{"formula": "tetragonal Y2CoAl", "sg": "P4/mmm", "case": "(110) face, d_slab = 7.2 Å", "xc": "PBEsol", "workfunction [eV]": 3.59}
{"formula": "TaW", "sg": "Fd-3m", "case": "(110) surface, 4.5 Å film", "xc": "PBEsol", "surface energy [J m⁻²]": 3.03}
{"formula": "tetragonal AcZnPO", "sg": "P4/nmm", "case": "(100) face, d_slab = 10.2 Å", "xc": "HSE06", "theoretical electronic band gap [eV]": 1.70}
{"formula": "BaZnAl2", "sg": "R-3m", "xc": "AM05", "remark": "doubtful: it includes the strain energy of another functional's geometry", "ΔEf [eV atom⁻¹]": -0.12}
{"formula": "rhombohedral FeCo2Ni2", "sg": "R-3m", "case": "(10-11) face, d_slab = 8.5 Å", "xc": "r2SCAN", "total magnetic moment per atom [μB per atom]": 1.62}
{"formula": "cubic ZrBi", "sg": "P2_13", "case": "(001) face, d_slab = 11.5 Å", "xc": "TASK", "workfunction [eV]": 3.57}
{"formula": "monoclinic CrGaSe3", "sg": "Cc", "case": "Ni incorporated on the Cr sublattice, substitution level 1/6", "xc": "r2SCAN+rVV10", "cell length a [Å]": 3.776, "unit-cell edge length b [Å]": 19.05, "cell parameter along the c axis [Å]": 6.145, "⟨d⟩ from the doped site to its 6 NNs [Å]": 2.512, "atomic volume change ΔΩ/Ω0 [%]": -1.190}
{"formula": "YCu3Al2", "sg": "P6/mmm", "case": "neutral Cu vacancy, 36-atom cell", "xc": "r2SCAN+SOC", "near-Fermi-level density of states (DOS, window half-width ≈ 0.4 eV) [states/eV per atom]": 0.437}
{"formula": "monoclinic H2MnAsO5", "sg": "C2/c", "case": "neutral As-on-Mn antisite defect, cell size N_atoms = 36", "xc": "RS-DDH", "remark": "not the ground state", "theoretical widest band gap in the vicinity of the Fermi level [eV]": 3.099, "theoretical HOMO-LUMO gap [eV]": 3.099, "cell spin magnetic moment [μ_B]": 12, "largest local spin magnetic moment μ_spin [μ_B]": 3.470}
{"formula": "orthorhombic TiNbCo2Cu", "sg": "Pmc2_1", "xc": "PBEsol", "volume [A^3/atom]": 13.2}
{"formula": "trigonal KAgZrF6", "sg": "P312", "case": "neutral interstitial H, supercell size: 27 atoms, reference: pure elements", "xc": "optB86b-vdW", "remark": "doubtful: it includes the strain energy of another functional's geometry", "formation enthalpy [eV]": 1.12}
{"formula": "orthorhombic MgV2O4", "sg": "Imma", "case": "Al incorporated on the Mg sublattice, substitution level 1/4", "xc": "r2SCAN", "cell length a [Å]": 5.818, "unit-cell edge length b [Å]": 5.921, "cell parameter along the c axis [Å]": 8.490, "⟨d⟩ from the doped site to its 6 NNs [Å]": 1.927, "atomic volume change ΔΩ/Ω0 [%]": -0.453}
{"formula": "Ti6CSb2", "sg": "P-62m", "case": "Si substituting for C, 1 in 6", "xc": "SOGGA", "near-Fermi-level density of states (DOS, window half-width ≈ 0.4 eV) [states/eV per atom]": 0.913}
{"formula": "MnFeAl2", "case": "(110) slab, approximately 8 Å thick, with V on the outermost Al sites", "xc": "r2SCAN", "remark": "doubtful", "near-Fermi-level density of states (DOS, window half-width ≈ 0.2 eV) [states/eV per atom]": 0.571, "spin polarisation near the Fermi level [%]": -38.69, "largest local spin magnetic moment μ_spin [μ_B]": 3.733}
{"formula": "cubic RuFeAl2", "sg": "Fm-3m", "case": "(110) face, d_slab = 8.3 Å", "xc": "MS-PBEl", "near-Fermi-level density of states (DOS, window half-width ≈ 0.2 eV) [states/eV per atom]": 0.496, "spin polarisation near the Fermi level [%]": -20.06, "largest local spin magnetic moment μ_spin [μ_B]": 2.654}
{"formula": "hexagonal LaAg2Al3", "sg": "P6/mmm", "case": "neutral Al self-interstitial, cell size N_atoms = 36", "xc": "PBEsol", "near-Fermi-level density of states (DOS, window half-width ≈ 0.4 eV) [states/eV per atom]": 0.360}
{"formula": "Mn3Rh2Se8", "sg": "C2/m", "xc": "PBEsol", "remark": "not the ground state", "ΔEf [eV atom⁻¹]": -0.36}
{"formula": "tetragonal FeCo3Ga2", "sg": "P4/mmm", "case": "(110) face, d_slab = 6.0 Å", "xc": "HSE12s", "remark": "doubtful: the cells may be in different spin or electronic states, so their differences needn't come from the stated change", "near-Fermi-level density of states (DOS, window half-width ≈ 0.2 eV) [states/eV per atom]": 0.286, "spin polarisation near the Fermi level [%]": 17.40}
{"formula": "orthorhombic NaMg2AlSe2S2", "sg": "Fmm2", "xc": "PBEsol", "ΔEf [eV atom⁻¹]": -1.19}
{"formula": "rhombohedral NaBiF6", "sg": "R-3", "case": "neutral F self-interstitial, cell size N_atoms = 32", "xc": "PBEsol", "remark": "doubtful: it relaxed to a cell whose proportions differ from the given one's by over 8%", "cell spin magnetic moment [μ_B]": 1, "largest local spin magnetic moment μ_spin [μ_B]": 0.468}
{"formula": "K2MgCl2I2", "sg": "I4/mmm", "case": "S substituting for Cl, 1 in 10", "xc": "PBEsol", "cell spin magnetic moment [μ_B]": 1, "largest local spin magnetic moment μ_spin [μ_B]": 0.482}
{"formula": "tetragonal CoPd3", "sg": "I4/mmm", "xc": "LDA", "total magnetic moment per atom [μB per atom]": 0.72, "experiment": "CoPd3 (phase not stated): saturation moment per atom = 0.84 μB"}
{"formula": "cubic TiNbCo6", "sg": "Fm-3m", "case": "vanadium incorporated on the Ti sublattice, substitution level 1/4", "xc": "PBEsol", "ΔE_sub [eV]": 0.37}
{"formula": "orthorhombic BaO8Cl2", "sg": "Fddd", "case": "F incorporated on the O sublattice (2-fold site), substitution level 1/32", "xc": "HSE06", "theoretical widest band gap in the vicinity of the Fermi level [eV]": 4.611, "theoretical HOMO-LUMO gap [eV]": 2.650, "cell spin magnetic moment [μ_B]": 1, "largest local spin magnetic moment μ_spin [μ_B]": 0.296}
{"formula": "monoclinic PbGe2F6", "sg": "C2/m", "xc": "LDA", "theoretical electronic band gap [eV]": 3.05}
{"formula": "rhombohedral GeSi6C", "sg": "R3m", "case": "(11-20) face, d_slab = 7.4 Å", "xc": "BLYP", "remark": "doubtful: it includes the strain energy of another functional's geometry", "surface energy [J m⁻²]": 1.04}
{"formula": "cubic U3Au3Sn4", "sg": "I-43d", "xc": "PBEsol", "remark": "not the ground state", "cell length a [Å]": 9.735}
{"formula": "ScZrSnC", "sg": "P-6m2", "case": "neutral Sn interstitial, 32-atom cell", "xc": "PBEsol", "near-Fermi-level density of states (DOS, window half-width ≈ 0.4 eV) [states/eV per atom]": 0.348}
{"formula": "rhombohedral Cs5CuBi2", "sg": "R-3m", "xc": "PBEsol", "electron band mass [m_e]": 0.16}
{"formula": "CsCl-type CoSi", "case": "Nb incorporated on the Co sublattice, substitution level 1/16", "xc": "r2SCAN+rVV10", "near-Fermi-level density of states (DOS, window half-width ≈ 0.4 eV) [states/eV per atom]": 0.265, "spin polarisation near the Fermi level [%]": -0.37, "cell spin magnetic moment [μ_B]": 11.93, "largest local spin magnetic moment μ_spin [μ_B]": 0.980}
{"formula": "TiSnPt2S8", "sg": "P3m1", "case": "neutral Pt vacancy (site 1 of 2), 36-atom cell", "xc": "PBEsol0", "remark": "doubtful: the moment doesn't fit the electron count, so bands are partly filled on this k-mesh", "theoretical HOMO-LUMO gap [eV]": 0.000, "cell spin magnetic moment [μ_B]": 0.500, "largest local spin magnetic moment μ_spin [μ_B]": 0.106}
{"formula": "trigonal TaW4MoN6", "sg": "P3m1", "case": "neutral N vacancy defect (site 3 of 6), cell size N_atoms = 48", "xc": "r2SCAN", "average displacement of first-nearest-neighbor atoms away from the defect site [Å]": -0.041, "largest displacement of a host atom [Å]": 0.132}